First-principles data

Nb7Ru [No. 229], uniaxial [001] strain of +3%; GGA-PBEsol; density of states within about 0.2 eV of the Fermi level: 1.021 states/eV per atom; energy relative to the unstrained cell: 10.24 meV/atom; uniaxial stress, positive in tension: 6.493 GPa
Cr6AlSi [No. 123]; WC (remark: doubtful); density of states within about 0.2 eV of the Fermi level: 0.555 states/eV per atom; spin polarisation near the Fermi level: -67.52 %; largest spin moment on one atom: 1.784 μB
LaPtGa2 [No. 65], -1.5% equibiaxial strain in (010); rMS-RPBEl; density of states within about 0.2 eV of the Fermi level: 0.526 states/eV per atom; energy relative to the unstrained cell: 5.542 meV/atom; mean in-plane stress, positive in tension: -2.870 GPa
ordered Mo0.375W0.625 [No. 229], cell parameters taken from Nb3W5; HSE03+SOC; density of states within about 0.2 eV of the Fermi level: 0.388 states/eV per atom
Hf2TiW3C2 [No. 156]; SCAN; density of states within about 0.2 eV of the Fermi level: 0.889 states/eV per atom
LaCdIn5 [No. 123]; optB88-vdW (remark: doubtful); density of states within about 0.2 eV of the Fermi level: 0.390 states/eV per atom; elastic constant C33: 64.09 GPa
ZrWCoSi2 [No. 119], +3% (001) biaxial strain, out-of-plane dimension fixed; r²SCAN; density of states within about 0.2 eV of the Fermi level: 0.658 states/eV per atom; spin polarisation near the Fermi level: -12.76 %; largest spin moment on one atom: 1.510 μB
FeRhPdMn [No. 119]; r²SCAN (remark: doubtful: it relaxed to a cell whose proportions differ from the given one's by over 8%); density of states within about 0.2 eV of the Fermi level: 0.419 states/eV per atom; mean Fermi velocity: 4.747 10⁵ m/s; spin polarisation near the Fermi level: 23.87 %; largest spin moment on one atom: 4.031 μB
Hf6CoSe2 [No. 189]; HSE06; density of states within about 0.2 eV of the Fermi level: 0.395 states/eV per atom; shear modulus (Hill average): 81.98 GPa; Young's modulus (Hill average): 205.8 GPa; elastic constant C11: 234.7 GPa; elastic constant C12: 86.00 GPa; elastic constant C13: 94.68 GPa
Ru3ZnGe2 [No. 123], under 9 GPa; SOGGA11; density of states within about 0.2 eV of the Fermi level: 0.693 states/eV per atom
Ce3Ni2B2N3 [I4/mmm], +1% biaxial strain in the (001) plane, other dimensions held; HISS; density of states within about 0.2 eV of the Fermi level: 0.478 states/eV per atom
ZnHg2SSe2 [No. 156], under 3 GPa; PBEsol+D3(BJ); density of states within about 0.2 eV of the Fermi level: 0.421 states/eV per atom